Calculated properties

Task: estimate the r2SCAN meta-GGA result for Cr2MgAg2O8 (space group Amm2).
Answer: √⟨u²⟩ per Cartesian component for Ag at 0 K 0.047 Å, √⟨u²⟩ per Cartesian component for Mg at 0 K 0.063 Å, √⟨u²⟩ per Cartesian component for Cr at 0 K 0.045 Å and √⟨u²⟩ per Cartesian component for O at 0 K 0.070 Å

Q: What does r2SCAN+rVV10 give for InYSe3 (space group R3m)?
A: The √⟨u²⟩ per Cartesian component for Y at 0 K is 0.041 Å, the √⟨u²⟩ per Cartesian component for In at 0 K is 0.042 Å and the √⟨u²⟩ per Cartesian component for Se at 0 K is 0.044 Å.

Q: What does r2SCAN meta-GGA give for cristobalite-type phosphorus oxynitride (space group I2_12_12_1)?
A: The √⟨u²⟩ per Cartesian component for P at 0 K is 0.039 Å, the √⟨u²⟩ per Cartesian component for O at 0 K is 0.054 Å and the √⟨u²⟩ per Cartesian component for N at 0 K is 0.055 Å.

Task: estimate the r2SCAN+U result for RbVH2P2O6 (space group Cmc2_1).
Answer: √⟨u²⟩ per Cartesian component for Rb at 0 K 0.051 Å, √⟨u²⟩ per Cartesian component for V at 0 K 0.041 Å, √⟨u²⟩ per Cartesian component for H at 0 K 0.128 Å, √⟨u²⟩ per Cartesian component for P at 0 K 0.044 Å and √⟨u²⟩ per Cartesian component for O at 0 K 0.064 Å

Task: estimate the r2SCAN meta-GGA result for BaF3 (space group Pmmn).
Answer: √⟨u²⟩ per Cartesian component for Ba at 0 K 0.039 Å and √⟨u²⟩ per Cartesian component for F at 0 K 0.077 Å

Q: What does r2SCAN meta-GGA give for MnCa5P4 (space group Cm)?
A: The √⟨u²⟩ per Cartesian component for Ca at 0 K is 0.055 Å, the √⟨u²⟩ per Cartesian component for Mn at 0 K is 0.048 Å and the √⟨u²⟩ per Cartesian component for P at 0 K is 0.055 Å.

Q: What does r2SCAN+rVV10 give for WO8P2 (space group C2/m)?
A: The √⟨u²⟩ per Cartesian component for W at 0 K is 0.028 Å, the √⟨u²⟩ per Cartesian component for P at 0 K is 0.039 Å and the √⟨u²⟩ per Cartesian component for O at 0 K is 0.060 Å.

Q: What does r2SCAN+rVV10 give for Pb2Se5 (space group P1)?
A: The √⟨u²⟩ per Cartesian component for Pb at 0 K is 0.043 Å and the √⟨u²⟩ per Cartesian component for Se at 0 K is 0.049 Å.

Task: estimate the r2SCAN+rVV10 result for Sn4S5 (space group I4/m).
Answer: √⟨u²⟩ per Cartesian component for Sn at 0 K 0.043 Å and √⟨u²⟩ per Cartesian component for S at 0 K 0.061 Å

Q: What does r2SCAN meta-GGA give for Ga5P3Se2S (space group Pmm2)?
A: The √⟨u²⟩ per Cartesian component for Ga at 0 K is 0.043 Å, the √⟨u²⟩ per Cartesian component for P at 0 K is 0.047 Å, the √⟨u²⟩ per Cartesian component for Se at 0 K is 0.042 Å and the √⟨u²⟩ per Cartesian component for S at 0 K is 0.057 Å.

Task: estimate the r2SCAN meta-GGA result for BaAlSi5O2N7 (space group P1).
Answer: √⟨u²⟩ per Cartesian component for Ba at 0 K 0.044 Å, √⟨u²⟩ per Cartesian component for Al at 0 K 0.042 Å, √⟨u²⟩ per Cartesian component for Si at 0 K 0.039 Å, √⟨u²⟩ per Cartesian component for O at 0 K 0.057 Å and √⟨u²⟩ per Cartesian component for N at 0 K 0.052 Å

Q: What does r2SCAN meta-GGA give for SrGe3S4 (space group Pm)?
A: The √⟨u²⟩ per Cartesian component for Sr at 0 K is 0.044 Å, the √⟨u²⟩ per Cartesian component for Ge at 0 K is 0.048 Å and the √⟨u²⟩ per Cartesian component for S at 0 K is 0.056 Å.

Q: What does r2SCAN+rVV10 give for ordered CdTe0.75Se0.25 (space group Pmm2)?
A: The √⟨u²⟩ per Cartesian component for Cd at 0 K is 0.049 Å, the √⟨u²⟩ per Cartesian component for Te at 0 K is 0.043 Å and the √⟨u²⟩ per Cartesian component for Se at 0 K is 0.047 Å.

Task: estimate the r2SCAN+rVV10 result for Cd2HgSeS2 (space group Cmc2_1).
Answer: √⟨u²⟩ per Cartesian component for Hg at 0 K 0.048 Å, √⟨u²⟩ per Cartesian component for Cd at 0 K 0.048 Å, √⟨u²⟩ per Cartesian component for Se at 0 K 0.047 Å and √⟨u²⟩ per Cartesian component for S at 0 K 0.054 Å

Q: What does r2SCAN meta-GGA give for Al5As3Se3 (space group Pmm2)?
A: The √⟨u²⟩ per Cartesian component for Al at 0 K is 0.052 Å, the √⟨u²⟩ per Cartesian component for As at 0 K is 0.041 Å and the √⟨u²⟩ per Cartesian component for Se at 0 K is 0.045 Å.

Task: estimate the r2SCAN meta-GGA result for barium metaphosphate (space group P2_12_12_1).
Answer: √⟨u²⟩ per Cartesian component for Ba at 0 K 0.039 Å, √⟨u²⟩ per Cartesian component for P at 0 K 0.043 Å and √⟨u²⟩ per Cartesian component for O at 0 K 0.062 Å

Task: estimate the r2SCAN meta-GGA result for BaGeB2Se6 (space group P1).
Answer: √⟨u²⟩ per Cartesian component for Ba at 0 K 0.046 Å, √⟨u²⟩ per Cartesian component for Ge at 0 K 0.041 Å, √⟨u²⟩ per Cartesian component for B at 0 K 0.060 Å and √⟨u²⟩ per Cartesian component for Se at 0 K 0.043 Å

Task: estimate the r2SCAN meta-GGA result for Cu2ZnSnSe3S (space group P1).
Answer: √⟨u²⟩ per Cartesian component for Cu at 0 K 0.054 Å, √⟨u²⟩ per Cartesian component for Zn at 0 K 0.049 Å, √⟨u²⟩ per Cartesian component for Sn at 0 K 0.039 Å, √⟨u²⟩ per Cartesian component for Se at 0 K 0.043 Å and √⟨u²⟩ per Cartesian component for S at 0 K 0.051 Å

Q: What does r2SCAN meta-GGA give for ordered CdSiAs1.5P0.5 (space group C2)?
A: The √⟨u²⟩ per Cartesian component for Cd at 0 K is 0.045 Å, the √⟨u²⟩ per Cartesian component for Si at 0 K is 0.049 Å, the √⟨u²⟩ per Cartesian component for As at 0 K is 0.042 Å and the √⟨u²⟩ per Cartesian component for P at 0 K is 0.049 Å.

Q: What does r2SCAN meta-GGA give for TlNa5F8 (space group I-4)?
A: The √⟨u²⟩ per Cartesian component for Na at 0 K is 0.069 Å, the √⟨u²⟩ per Cartesian component for Tl at 0 K is 0.032 Å and the √⟨u²⟩ per Cartesian component for F at 0 K is 0.066 Å.

Task: estimate the r2SCAN+U result for BaMo3B4O12 (space group C2).
Answer: √⟨u²⟩ per Cartesian component for Ba at 0 K 0.037 Å, √⟨u²⟩ per Cartesian component for Mo at 0 K 0.032 Å, √⟨u²⟩ per Cartesian component for B at 0 K 0.052 Å and √⟨u²⟩ per Cartesian component for O at 0 K 0.058 Å

Q: What does r2SCAN meta-GGA give for Pd2La2AsPO2 (space group P4mm)?
A: The √⟨u²⟩ per Cartesian component for La at 0 K is 0.034 Å, the √⟨u²⟩ per Cartesian component for Pd at 0 K is 0.042 Å, the √⟨u²⟩ per Cartesian component for As at 0 K is 0.043 Å, the √⟨u²⟩ per Cartesian component for P at 0 K is 0.053 Å and the √⟨u²⟩ per Cartesian component for O at 0 K is 0.058 Å.

Task: estimate the r2SCAN+U result for Ti2MnGeO6 (space group R3).
Answer: √⟨u²⟩ per Cartesian component for Mn at 0 K 0.049 Å, √⟨u²⟩ per Cartesian component for Ti at 0 K 0.042 Å, √⟨u²⟩ per Cartesian component for Ge at 0 K 0.041 Å and √⟨u²⟩ per Cartesian component for O at 0 K 0.059 Å

Q: What does r2SCAN+rVV10 give for Zn2HgSe3 (space group Cc)?
A: The √⟨u²⟩ per Cartesian component for Hg at 0 K is 0.046 Å, the √⟨u²⟩ per Cartesian component for Zn at 0 K is 0.050 Å and the √⟨u²⟩ per Cartesian component for Se at 0 K is 0.043 Å.

Q: What does r2SCAN meta-GGA give for Be5Te3Se2 (space group I-4m2)?
A: The √⟨u²⟩ per Cartesian component for Be at 0 K is 0.069 Å, the √⟨u²⟩ per Cartesian component for Te at 0 K is 0.036 Å and the √⟨u²⟩ per Cartesian component for Se at 0 K is 0.040 Å.

Q: What does r2SCAN+rVV10 give for Rb2HgSnTe4 (space group I-42m)?
A: The √⟨u²⟩ per Cartesian component for Rb at 0 K is 0.055 Å, the √⟨u²⟩ per Cartesian component for Hg at 0 K is 0.047 Å, the √⟨u²⟩ per Cartesian component for Sn at 0 K is 0.042 Å and the √⟨u²⟩ per Cartesian component for Te at 0 K is 0.044 Å.

Task: estimate the r2SCAN+U result for NiBi2GeO6 (space group R3).
Answer: √⟨u²⟩ per Cartesian component for Bi at 0 K 0.032 Å, √⟨u²⟩ per Cartesian component for Ni at 0 K 0.039 Å, √⟨u²⟩ per Cartesian component for Ge at 0 K 0.034 Å and √⟨u²⟩ per Cartesian component for O at 0 K 0.056 Å

Task: estimate the r2SCAN meta-GGA result for copper(III) fluoride (space group P6_322).
Answer: √⟨u²⟩ per Cartesian component for Cu at 0 K 0.036 Å and √⟨u²⟩ per Cartesian component for F at 0 K 0.058 Å

Task: estimate the r2SCAN meta-GGA result for ZnAgAsS3 (space group Cc).
Answer: √⟨u²⟩ per Cartesian component for Ag at 0 K 0.055 Å, √⟨u²⟩ per Cartesian component for Zn at 0 K 0.050 Å, √⟨u²⟩ per Cartesian component for As at 0 K 0.044 Å and √⟨u²⟩ per Cartesian component for S at 0 K 0.054 Å

Q: What does r2SCAN meta-GGA give for SnHgCu2Se2S2 (space group Fmm2)?
A: The √⟨u²⟩ per Cartesian component for Cu at 0 K is 0.055 Å, the √⟨u²⟩ per Cartesian component for Hg at 0 K is 0.045 Å, the √⟨u²⟩ per Cartesian component for Sn at 0 K is 0.039 Å, the √⟨u²⟩ per Cartesian component for Se at 0 K is 0.044 Å and the √⟨u²⟩ per Cartesian component for S at 0 K is 0.052 Å.

Task: estimate the r2SCAN+rVV10 result for Al2GaSb3 (space group Cc).
Answer: √⟨u²⟩ per Cartesian component for Ga at 0 K 0.045 Å, √⟨u²⟩ per Cartesian component for Al at 0 K 0.054 Å and √⟨u²⟩ per Cartesian component for Sb at 0 K 0.039 Å

Task: estimate the r2SCAN meta-GGA result for Ag2TeS3 (space group Cc).
Answer: √⟨u²⟩ per Cartesian component for Ag at 0 K 0.058 Å, √⟨u²⟩ per Cartesian component for Te at 0 K 0.042 Å and √⟨u²⟩ per Cartesian component for S at 0 K 0.058 Å